DFT results

| compound | functional | remark | minimum energy thermochemically required for the reaction at 0 K [eV] |
|---|---|---|---|
| ionizing collision of an electron with a free SnCl2 molecule producing SnCl + Cl⁺ + 2e | PBE0-D3(BJ)//ωB97X-D3(BJ) | not checked against measurements | 16.89 |